Simulation summary

With r2SCAN, we obtain for the tantalum niobium oxide Ta3NbO10 [Pm] (biaxial ε_∥ = +3.6%, (001) plane) a conduction-band effective mass of 1.28 mₑ.

Calculations on MgCdHgSe3 [P3m1] (-0.8% biaxial strain in the (11-20) plane) with PBEsol (remark: doubtful: the gap is so narrow that the bands may be inverted) yield a conduction-band effective mass of 0.04 mₑ.

Calculations on the barium strontium zirconium oxide BaSrZr2O6 [Cmcm] ((001) plane strained biaxially by +1.6%, remaining dimensions unchanged) with mBJ yield a conduction-band effective mass of 0.71 mₑ.

Calculations on the magnesium zirconium hafnium oxide Mg2ZrHfO6 [P4/mmm] with PBE yield a conduction-band effective mass of 0.24 mₑ.

With LDA, we obtain for ScGaN2 [R-3m] (on the lattice of ScAlN2) a conduction-band effective mass of 0.47 mₑ.

Calculations on InGa2Al2Sb5 [Imm2] with PBE+D3(BJ) yield a conduction-band effective mass of 0.03 mₑ.

With rVV10, we obtain for Be4SeTe3 [P-4m2] a conduction-band effective mass of 0.35 mₑ.

With PBE, we obtain for HgZnIn4O8 [F-43m] a conduction-band effective mass of 0.11 mₑ.

Calculations on the potassium tungsten oxide K2WO4 [C2/m] (P = 6 GPa) with PBEsol (remark: doubtful) yield a conduction-band effective mass of 1.50 mₑ.

Calculations on the calcium bismuth tantalum oxide Ca2BiTaO6 [I4/m] (P = 2 GPa) with LDA yield a conduction-band effective mass of 0.69 mₑ.

Calculations on ScInGaBN4 [P2/m] with PBEsol yield a conduction-band effective mass of 0.32 mₑ.

Calculations on the indium aluminum arsenide In2Al3As5 [R3m] (biaxial ε_∥ = +2%, (0001) plane) with PBE yield a conduction-band effective mass of 0.06 mₑ.

With r2SCAN, we obtain for Ti3SiO8 [C2] (remark: doubtful) a conduction-band effective mass of 1.53 mₑ.

Calculations on Pb2SnTiO6 [Amm2] with PBE yield a conduction-band effective mass of 0.48 mₑ.

Calculations on GeSi3C4 [P3m1] (-0.75% axial strain in the [0001] direction) with WC yield a conduction-band effective mass of 0.35 mₑ.

Calculations on In2GaAlP4 [P-4m2] (+0.5% biaxial strain in the (001) plane) with r2SCAN yield a conduction-band effective mass of 0.15 mₑ.

With RPBE, we obtain for Ag2InGaO4 [P2/m] (remark: doubtful: the gap is so narrow that the bands may be inverted) a conduction-band effective mass of 0.26 mₑ.

Calculations on CO2 [P6222] with PBEsol yield a conduction-band effective mass of 1.17 mₑ.

Calculations on LaOBiTe2 [P4/nmm] with r2SCAN+rVV10 yield a conduction-band effective mass of 0.14 mₑ.

Calculations on HfSiC2 [P3m1] ((0001) plane strained biaxially by +3%, remaining dimensions unchanged) with PBE (remark: doubtful) yield a conduction-band effective mass of 0.65 mₑ.

With PBE+SOC, we obtain for GeSnO4 [F-43m] a conduction-band effective mass of 0.30 mₑ.

With LDA, we obtain for ScIn2BN4 [P3m1] a conduction-band effective mass of 0.16 mₑ.

Calculations on the indium aluminum antimonide InAlSb2 [P3m1] with PBEsol yield a conduction-band effective mass of 0.04 mₑ.

Measurements on unstrained AlSb (F-43m) find an electron mass of 0.3 m_e (mean value). With PBEsol, we obtain for AlSb [F-43m] (+1% uniaxial strain along [111]) (remark: doubtful: the k-points may have missed a band edge, or a crossing of bands) a conduction-band effective mass of 0.34 mₑ.

With WC, we obtain for ZrGeO4 [P4/nbm] a conduction-band effective mass of 1.00 mₑ.

Calculations on SnGe2O6 [C2] with TPSS yield a conduction-band effective mass of 0.42 mₑ.

Calculations on the indium aluminum phosphide InAlP2 [R3m] with r2SCAN yield a conduction-band effective mass of 0.36 mₑ.

Calculations on the tungsten molybdenum oxide W2MoO9 [Cmmm] ((001) plane strained biaxially by +2.25%, remaining dimensions unchanged) with PBE (remark: doubtful: the gap is so narrow that the bands may be inverted) yield a conduction-band effective mass of 0.24 mₑ.

Calculations on ZrSi5N8 [Pm] with GFN1-xTB (tight binding) (remark: doubtful) yield a conduction-band effective mass of 4.71 mₑ.

With PBE+D3(BJ), we obtain for the tungsten molybdenum sulfide W3MoS8 [Pmm2] (biaxial ε_∥ = -0.8%, (010) plane) (remark: doubtful) a conduction-band effective mass of 0.58 mₑ.

Calculations on α-TeVO4 (+4.5% axial strain in the [100] direction) with PBE (remark: doubtful) yield a conduction-band effective mass of 2.14 mₑ.

Calculations on the zirconium sulfide ZrS2 [P21/c] (biaxial ε_∥ = -1.2%, (001) plane) with PBEsol yield a conduction-band effective mass of 0.50 mₑ.